Computed values

Ba(BrO$_3$)$_2$ (1 1 1) (Fdd2) / r²SCAN (remark: perhaps lowered by a distortion) / specific surface energy: 0.3 J/m2
Mn3Pd5 (Cmmm), (001) surface / r²SCAN / specific surface energy: 1.7 J/m2
Ti10Al3Sb3 (P-62m), (0001) surface / r²SCAN / specific surface energy: 1.6 J/m2
pyrochlore Y$_2$Ru$_2$O$_7$ (2 1 1) / r²SCAN (remark: may be polar) / specific surface energy: 1.8 J/m2
half-Heusler LiInSn (2 1 0) (F$\bar{4}$3m) / r²SCAN / specific surface energy: 0.6 J/m2
InGaN$_2$ (1 1 1) (I$\bar{4}$2d) / r²SCAN (remark: may be polar) / specific surface energy: 2.2 J/m2
Mg$_3$Ni (2 1 0) (P4$_2$/mnm), no spin / r²SCAN / specific surface energy: 1.1 J/m2
Mn$_2$Co$_3$Si (0 0 1) (Cmmm) / r²SCAN / specific surface energy: 2.4 J/m2
Mg$_3$Ag$_7$Hg$_2$ (0 0 1) (P4/mmm) / r²SCAN / specific surface energy: 0.8 J/m2
YCu4Al (Cmmm), (221) surface / r²SCAN / specific surface energy: 1.6 J/m2
AgCuZnGeTe$_4$ (2 1 3) (I$\bar{4}$) / r²SCAN+rVV10 (remark: may be polar) / specific surface energy: 0.5 J/m2
FePt5 (Cmmm), (010) surface / r²SCAN / specific surface energy: 1.9 J/m2
MnNiSi (Pnma), (013) surface / r²SCAN / specific surface energy: 2.0 J/m2
Na$_2$H$_2$P$_2$O$_7$·6H$_2$O (1 1 $\bar{1}$) (C2/c) / r²SCAN+rVV10 / specific surface energy: 0.4 J/m2
orthorhombic BeSiN$_2$ (1 1 0) / r²SCAN+rVV10 (remark: may be polar) / specific surface energy: 3.0 J/m2
BaCN2 (R-3c), (10-10) surface / r²SCAN / specific surface energy: 0.2 J/m2
Ca$_2$Pd$_3$Cu (12$\bar{3}$2) (R$\bar{3}$m) / r²SCAN / specific surface energy: 1.2 J/m2
Sc$_3$Cu$_2$Ga (01$\bar{1}$4) (P$\bar{3}$m1) / r²SCAN / specific surface energy: 1.4 J/m2
chalcopyrite ZnGeSb2 (I-42d), (114) surface / r²SCAN+rVV10 / specific surface energy: 0.7 J/m2
K$_3$SbS$_4$ (4 1 1) (I$\bar{4}$3m) / r²SCAN (remark: may be polar) / specific surface energy: 0.4 J/m2
Mg$_2$Ge$_2$As$_3$P (1 0 0) (C2) / r²SCAN / specific surface energy: 0.8 J/m2
CaAl2O4 (P21/m), (102) surface / r²SCAN+rVV10 / specific surface energy: 1.5 J/m2
Co9S8 (Fm-3m), (210) surface / r²SCAN / specific surface energy: 1.1 J/m2
Au$_7$Tl$_2$ (01$\bar{1}$8) (R$\bar{3}$m) / r²SCAN / specific surface energy: 0.6 J/m2